Simulation summary

We ran r2SCAN with semicore states on a Zn atom (bonded to 4 O at 1.89 to 2.32 Å) in low-density a-InGaZnO4 (ρ = 4.75 g/cm³) (pristine structure from quench run 3) (remark: such values missed their lab check; a learned potential made the glass) and found that its ⁶⁷Zn quadrupole coupling constant (C_Q) is 39.5 MHz.